Mn2FePt (space group P4/mmm) by SevenNet-0 (machine-learned potential) -> lowest optical phonon at the zone centre (negative if imaginary) 69.82 cm⁻¹
4H-SiC, +2% isotropic strain within the (11-20) plane by GGA-PBEsol -> lowest optical phonon at the zone centre (negative if imaginary) 186.5 cm⁻¹, mean electronic relative permittivity 7.319, long-wavelength refractive index (mean over directions) 2.705; vs lab value: unstrained SiC (4H, P63mc): electronic permittivity 6.78 (along c), refractive index 2.698 (at 498 nm)
Zn3S2Se (space group P3m1) by SevenNet-0 (machine-learned potential) -> lowest optical phonon at the zone centre (negative if imaginary) 59.92 cm⁻¹
Y2O2Se (space group P-3m1), +1% uniaxial strain along [0001] by GGA-PBE -> lowest optical phonon at the zone centre (negative if imaginary) 131.6 cm⁻¹, mean electronic relative permittivity 5.554
hcp Ir (space group P63/mmc), -1% biaxial strain in the (0001) plane by MEAM (force field) -> lowest optical phonon at the zone centre (negative if imaginary) 143.3 cm⁻¹
Ta4AlTe8 (space group F-43m) by SevenNet-l3i5 (machine-learned potential) -> lowest optical phonon at the zone centre (negative if imaginary) 44.47 cm⁻¹
Mg2AsCl (space group P3m1), +2.4% biaxial strain in the (0001) plane by MACE-MPA-0+D3(BJ) (machine-learned potential) -> lowest optical phonon at the zone centre (negative if imaginary) 80.03 cm⁻¹
MgSc2Al (space group Fm-3m) by GGA-PBEsol -> lowest optical phonon at the zone centre (negative if imaginary) 212.0 cm⁻¹
TiSi2C3 (space group P3m1) by PET-OMat-S (machine-learned potential) -> lowest optical phonon at the zone centre (negative if imaginary) 67.42 cm⁻¹
TaNbRu2 (space group P4/mmm) by GGA-PBEsol -> lowest optical phonon at the zone centre (negative if imaginary) 106.3 cm⁻¹
Ni2PAs (space group P-6m2), ε_biax = +3% in the (0001) plane, all other strains zero by DFT-LDA -> lowest optical phonon at the zone centre (negative if imaginary) 80.26 cm⁻¹
CsCl-type MgPd, uniaxial strain ∥ [001]: +3%, transverse dimensions constant by AM05 -> lowest optical phonon at the zone centre (negative if imaginary) 235.7 cm⁻¹
ZrHf2NbN4 (space group Cmmm) by PET-MAD-S 1.6 (machine-learned potential) -> lowest optical phonon at the zone centre (negative if imaginary) -97.12 cm⁻¹
double perovskite Ba2MgWO6 (space group Fm-3m), -1.6% isotropic strain within the (001) plane by GGA-PBEsol -> lowest optical phonon at the zone centre (negative if imaginary) 106.0 cm⁻¹, mean electronic relative permittivity 4.634, long-wavelength refractive index (mean over directions) 2.153, birefringence (extraordinary less ordinary index) 0.005
ZrO2 (space group P42/nmc), +4.5% [001]/[100] shear strain by PET-OMat-S (machine-learned potential) -> lowest optical phonon at the zone centre (negative if imaginary) 94.25 cm⁻¹
MoSTe (space group R3m) by optB88-vdW -> lowest optical phonon at the zone centre (negative if imaginary) 154.5 cm⁻¹